Calculated properties

According to DFT-PBE, tetragonal ordered PbZr₀.₅Ti₀.₅O₃ in #107 (remark: doubtful: the cell and its end members may not have kept one structure) has an alloy formation enthalpy from the P4mm parent compounds PbTiO₃ and PbZrO₃ of 12.10 meV atom⁻¹.